DFT results

When Ba7Sr (space group P4/mmm) is calculated with r2SCAN, the theoretical density is 3.41 g/cm^3 and the cohesive energy per atom is 2.00 eV/atom.
We ran r2SCAN on Ta5Ga3 (space group I4/mcm, No. 140) and found that its V/N is 16.6 Å^3/atom.
We ran r2SCAN+rVV10 on CsBrF2 (space group R-3m, No. 166) and found that its calculated energy band gap is 3.55 eV.
We ran r2SCAN+rVV10, from the Fermi surface on BaSrPt2 (space group P-6m2, No. 187) and found that its mean plasma energy ħω_p is 1.65 eV.
We ran r2SCAN+rVV10 on MgZrO3 (space group R3c) and found that its enthalpy of formation is -3.44 eV/atom.
When Nb4SnB2S (space group P-6m2, No. 187) is calculated with PBEsol, quasi-harmonic to first order, the orientationally averaged linear TEC α at T = 300 K (GGA-PBEsol) is 6.4 ppm/°C, the PBEsol mean coefficient of linear thermal expansion (CLTE) between 300 and 1000 K is 7.2 ppm/°C and the mode-averaged Grüneisen parameter at 300 K calculated with the PBEsol functional is 1.49.
We ran r2SCAN+rVV10 on Na4SrAs2 (space group R-3m) and found that its enthalpy of formation is -0.73 eV/atom.
We ran r2SCAN+rVV10 on chromium selenide bromide (CrSeBr) (space group Amm2, No. 38) (remark: the magnetic order is undecided) and found that its magnetic moment per atom is 0.00 Bohr magnetons per atom.
We ran r2SCAN+rVV10 on SrMg2P2 (space group P-3m1, No. 164) and found that its V/N is 23.0 Å^3/atom.
We ran LDA on chalcopyrite CaGeN2 and found that its theoretical density is 4.64 g/cm^3.
We ran r2SCAN on Li2NiZnGa2 (space group P-3m1, No. 164) and found that its enthalpy of formation is -0.30 eV/atom.
We ran r2SCAN on Li2PdH2 (space group I4/mmm, No. 139) and found that its theoretical density is 4.12 g/cm^3, its E_hull (compound itself excluded from the hull) is -25 meV/atom and its Fermi-level density of states is 0.07 per eV per atom.
We ran r2SCAN+rVV10 on IrTeI (space group P21/m, No. 11) (temperature: 300) and found that its LTC in the direction of easiest heat flow at 300 K from the phonon Boltzmann equation at the r2SCAN level is 16.77 W m-1 K-1, its directionally averaged lattice thermal conductivity κl at 300 K for a monoisotopic composition (Peierls–Boltzmann equation, r2SCAN) is 9.94 W m-1 K-1, its four-phonon contribution to the total scattering rate of heat-carrying phonons at 300 K (BTE, r2SCAN) is 6 % and its r2SCAN BTE mean free path Λ50 at 50% thermal conductivity accumulation at 300 K is 49.1 nm.
We ran r2SCAN on Ca2Pd2Cd (space group Immm) and found that its theoretical density is 5.95 g/cm^3, its E_hull (compound itself excluded from the hull) is -22 meV/atom, its cohesive energy per atom is 3.36 eV/atom and its Fermi-level density of states is 0.40 per eV per atom.
When TbMo6As2S6 (space group R-3) is calculated with r2SCAN, the shear modulus is 37 GPa and the Young's modulus is 97 GPa.
When Rb2Zn3Te4 (space group Ibam, No. 72) is calculated with HSE06, the calculated energy band gap is 2.62 eV.
When Li2La2Ge3 (space group Cmcm, No. 63) (wavelength: 633, thickness: 10) is calculated with r2SCAN+rVV10, for the best-conducting or the mean polarisation, the first plasmon energy Ep (best-conducting or mean polarisation) is 13.56 eV.
We ran r2SCAN on ottemannite (Sn2S3) (space group Pnma) and found that its enthalpy of formation is -0.49 eV/atom. Experimentally, Sn2S3 (Pnma) has a formation enthalpy of -63 kcal/mol (298 K).
When Ca7NiGe (space group P-6m2, No. 187) is calculated with r2SCAN, the theoretical density is 2.07 g/cm^3 and the cohesive energy per atom is 2.76 eV/atom.
When ZrZnInAl (space group P4/mmm, No. 123) is calculated with r2SCAN, the ρ(300 K) is 8.3 μΩ·cm.
When alpha-zirconium nitride iodide is calculated with HSE06, the calculated minimum direct energy gap is 2.19 eV and the calculated SOC-corrected band gap is 2.02 eV.
We ran r2SCAN on Dion–Jacobson layered perovskite RbSr2Ta3O10 and found that its conduction-band effective mass is 0.44 m_0.
When BiNi3S2 (space group I4/mmm, No. 139) is calculated with r2SCAN, from the Fermi surface, the mean plasma energy ħω_p is 4.20 eV.
When Ba(BH4)2 (space group R-3, No. 148) is calculated with r2SCAN, the enthalpy of formation is -0.45 eV/atom.